{"compound": "monoclinic In3Ga3Sb2As4", "space_group": "Pm, monoclinic", "method": "DFT (PBEsol)", "mass density [g/cm3]": 5.529, "mean nearest-neighbour (NN) spacing [Å]": 2.542, "a [Å]": 7.401, "cell parameter along the b axis [Å]": 4.257, "c lattice constant [Å]": 10.46, "lattice angle β of the conventional cell [°]": 90.20}
{"compound": "hexagonal Ga2NP", "space_group": "P-6m2, hexagonal", "method": "PBE+D3(BJ)", "mass density [g/cm3]": 4.432, "mean nearest-neighbour (NN) spacing [Å]": 2.113, "a [Å]": 3.659, "c lattice constant [Å]": 5.958, "avg. NN distance at the Ga site (3 neighbors) [Å]": 2.113}
{"compound": "γ-brass Cu5Zn8", "system": "+1% isotropic strain within the (001) plane", "method": "DFT (PBE)", "mass density [g/cm3]": 7.862, "mean nearest-neighbour (NN) spacing [Å]": 2.553, "shortest bond length from Cu to its first coordination sphere [Å]": 2.543, "longest center-to-vertex distance in the Cu coordination polyhedron [Å]": 2.857, "strain perpendicular to the (001) plane [%]": -0.675}
{"compound": "In2TeS", "space_group": "Amm2", "method": "DFT-LDA", "mass density [g/cm3]": 6.065, "mean nearest-neighbour (NN) spacing [Å]": 2.728, "a [Å]": 6.705, "cell parameter along the b axis [Å]": 11.35, "c lattice constant [Å]": 11.21}